DFT results

Compound	Space group	Theory	Nearest neighbours (Bi–O) [Å]	Nearest neighbours (Na–O) [Å]
ilmenite NaBiO₃	R3̄	DFT (r2SCAN)	2.09	2.35